formula, symmetry, theory, compression modulus [GPa]
NiGaGe, R-3m, r2SCAN, 120
AgNb2Se4, Cmcm, r2SCAN, 62
Nb29Se6S4, C2/m, r2SCAN, 96
Ti2CuAu2, I4/mmm, r2SCAN, 154